CuCdGaS₃ (Cc), P1-ordered, unlike-pair fraction 71% by SevenNet-0 (machine-learned potential) → heat of formation -0.58 eV atom⁻¹
Pt3Ti2CuAl6 (Cmmm) by GGA-PBEsol → heat of formation -0.68 eV atom⁻¹